First-principles data

r2SCAN+rVV10 predicts that the added Ru atom (originally bonded to 3 Ru) carrying 1 HCOO on Ru(0001) with an adatom (1.57 nm² cell) (remark: its electronic state is in doubt) has a Bader atomic charge of Ru of 0.25 e, a total net charge on the ligands (Bader) of -0.64 e, a Δz(Ru), outward positive of -0.09 angstrom, a shortest surface bond of the Ru atom of 2.33 angstrom and a number of bonds anchoring the ruthenium atom to the surface that remain of 3.
RPBE on rescaled rev-vdW-DF2 geometries predicts that N absorbed interstitially just under the (111) surface of Pt (N: 2.1 at./nm², strongest-binding site ≤ 2.15 Å deep) (remark: the same calculation in rev-vdW-DF2 missed its lab check on pure metals) has an E_abs(N) vs. NH3(g) − 3/2 H2(g) (exothermic if < 0) of 2.04 eV and an energy relative to adsorbed N of 0.72 eV.
r2SCAN gives 1/3[-12-10](10-10) slip in hexagonal AlN (P6_3mc, no. 186) (narrowly spaced planes, interplanar spacing 0.90 Å) (remark: not checked against measurements) an unstable stacking energy, atoms relaxed laterally as well as along the fault normal of 3831 mJ/m² and a u_max/u_slip on the γ-line, relaxed both normal to the plane and sideways of 0.5.
LDA gives perovskite (BaTiO3)_8 containing 6 substitutional Sn at Ti positions (one quasi-random atomic arrangement, vanishing stress tensor, symmetry P4mm, pseudo-cubic axes a, b, c from shortest to longest) (remark: the same calculation in r2SCAN+rVV10 missed its lab check) a soft-mode frequency (E ∥ a) of 129 cm^-1, an ω_soft (E ∥ b) of 129 cm^-1, a soft phonon frequency for polarization along c of 130 cm^-1, a soft-mode share of the a-axis lattice permittivity of 0.11, a soft-mode fraction of the ionic dielectric tensor component ε_ion,bb of 0.11 and a ratio of the soft-mode dielectric strength to the ionic permittivity along c of 0.16.
RPBE on rescaled r2SCAN geometries gives a free-standing (110) nanofilm (thickness 0.67 nm) of cubic W (Im-3m, no. 229) (3-atomic-layer slab, ordered F adsorption on the top side at a coverage of 7 × 10¹⁴ atoms/cm², conduction along [1-1-1] at 300 K) (remark: not checked against measurements) a Sharvin conductance per width GSh/W at a Fermi-level offset of -0.2 eV of 10.6 G₀/nm, a Sharvin conductance per width GSh/W at a Fermi-level offset of -0.1 eV of 8.73 G₀/nm, a Sharvin conductance per width GSh/W at a Fermi-level offset of +0.1 eV of 8.11 G₀/nm and a Sharvin conductance per width GSh/W at a Fermi-level offset of +0.2 eV of 8.94 G₀/nm.
r2SCAN+rVV10 gives wurtzite ZnO with Al on 8.33% of the cation sites and compensating vacancies on 4.17% of the cation sites (stress-free, one quasi-random Zn42Al4O48 cell) a calculated density of 5.436 g/cm3, an effective polar phonon frequency perpendicular to the c axis of 406 cm^-1 and an effective polar optical phonon frequency parallel to the c axis of 376 cm^-1.
PBEsol predicts that a Cd-for-C substitution in 3C-SiC (F-43m, no. 216) (in the q = +4 charge state) (remark: from a small supercell, whose images affect the defect strongly) has a radial distance R of the 4 nearest Si atoms from Cd of 2.40 angstrom and a Cd–Si stretching force constant for the 4 nearest Si neighbors of 8.8 eV/Å².
rev-vdW-DF2//r2SCAN+rVV10 gives the removal of one surface atom as CuH(g) on clean Cu(110) surface after uptake of 11.2 H atoms/nm² (0.72 nm² supercell) (remark: not checked against measurements; an upper bound) an E_rem, lowest value among the sites found, any ligands sourced from the surface of 3.45 eV.
transition-state theory on r2SCAN+rVV10 gives the reaction O-[C2H6ClSi]* + MoO2Cl2 → O-MoOCl2(O[C2H6ClSi])* at a full inhibitor layer of dichlorodimethylsilane (bound by SiMe2Cl2 + H* → SiC2H6Cl* + HCl; 3.6 per nm²), less one molecule per cell, on amorphous Al2O3 film surface with an areal OH density of 7.2/nm² (A = 1.11 nm², P = 10 Pa) (remark: not checked against measurements; one patch of a glass that a learned potential made; the slab has a lower form; with estimated vibrations) an activation energy for reaction out of the adsorbed state from the Arrhenius equation at 400 °C of 0.81 eV, a log10(ν / s⁻¹) of the reaction out of the adsorbed state at 400 °C of 11.4, a log10 of the forward rate constant from the adsorbed state (s⁻¹) at 400 °C of 5.4, a base-10 logarithm of the reverse rate coefficient in s⁻¹ at 400 °C of 3.2 and a log10(r_fwd / s⁻¹) per site at 400 °C, reverse reaction neglected of -3.1.
HSE06-D3(BJ)//r2SCAN+rVV10 predicts that the reaction O-H* + O-HfCl3* → (O)2HfCl2* + HCl (later ligand exchange; following O-H* + HfCl4 → O-HfCl3* + HCl; the grafted Hf is bonded to two O and one OH of the surface) on monoclinic ZrO2(-111) with a bridging hydroxyl coverage of 4.5 OH/nm² (1.33 nm² supercell) (remark: not checked against measurements) has a reaction energy with products at infinite separation of 2.24 eV, a reaction energy to infinitely separated products (best site among those sampled) of 1.92 eV, a surface reaction energy excluding product desorption of 1.63 eV and a product desorption energy of 0.61 eV.
ωB97M-V//ωB97X-D3(BJ) gives H⁺ fragment ion production via e⁻ + BH2(NH3) → BH(NH3) + H⁺ + 2e⁻ in the gas phase (remark: not checked against measurements; a ground state's spin is unsure) a thermodynamic threshold (T = 0 K) of 17.54 eV.
B2GP-PLYP-D3(BJ)//ωB97X-D3(BJ) predicts that the gas-phase dissociation BMe2F → BMe2 + F (remark: not checked against measurements) has a bond dissociation energy (BDE) at 0 K of 7.25 eV.
HSE06 ΔSCF on r2SCAN geometries gives an O atom (of a hydroxyl; neighbours Ga at 1.89 Å (which has 4 O), Ga at 1.92 Å (4 O); H at 1.003 Å; 1.0 Å from the defect) at interstitial H (charge -1; as a hydroxyl; nearest metals Ga at 2.3 Å, In at 2.4 Å, Ga at 2.4 Å, Ga at 2.6 Å and In at 3.0 Å) in a-InGaZnO4 (remark: a learned potential made the glass; metals trap two of the electrons, and in HSE06 such forms are almost never as stable as charge +1; includes a lasting rearrangement of the glass; without the cell's charged background, about 0.2 eV higher per unit of positive charge) an O 1s BE shift vs. mean O BE of the defect-free film of 1.64 eV.
rev-vdW-DF2//r2SCAN+rVV10 predicts that the reaction MoOCl3* + H2 → MoHCl3(OH)* on model SiOCH surface (methylated a-SiO2, 2.8 Si-CH3 and 1.4 OH per nm²) bearing O-MoOCl3* formed from O-H* and MoOCl4 with release of HCl (surface cell area 1.45 nm²) (remark: not checked against measurements; one patch of a glass that a learned potential made; the reference surface relaxed to a lower form; the slab may have a lower form) has an energy barrier with respect to the adsorbed state of 2.00 eV, a transition-state level, with the zero of energy at the separated reactants of 1.92 eV and a ΔEr for forming the adsorbed products from the non-interacting reactants, with the surface annealed of 0.74 eV.
DD-r2SCAN gives an Os-for-Si substitution in β-Si3N4 (net magnetization 1 μB (q = -5), 0 μB (q = -6)) (remark: an unsure charge correction; such barriers missed their lab check, and real ones can be far lower) an electron capture barrier Eb (classical, CCD, initial charge state q = -5) of 0.02 eV and a Marcus barrier for electron capture in charge state -5 of 0.02 eV.
r2SCAN+rVV10 gives the 180° domain wall on (21-30) in wurtzite GaN (an IDB* with a kink every 2½ cells, whose step moves those kinks, at +1% biaxial strain across the polar axis) an average gallium bond length within a domain of 1.954 angstrom, a mean bond length dav of Ga in the domain-wall layer of 1.949 angstrom and a mean bond length lav of Ga at the top of the barrier to domain-wall motion of 1.946 angstrom.